Simulation summary

At the MGGAC level, Cu₂GeS₃ (No. 36) (remark: doubtful) shows a harmonic mean of the directional hole effective masses of 0.531 m_e.